Task: estimate the r²SCAN+SOC result for the (110) surface of BaSr4Ca (P4/mmm) (10.0 Å film) (remark: doubtful: it includes the strain energy of another functional's geometry).
Answer: surface energy 0.39 J/m^2

Task: estimate the HSE06 result for the rhombohedral Au2GeSb (11-20) surface (R-3m) (thickness t = 4.0 Å).
Answer: theoretical VBM–CBM gap 0.00 eV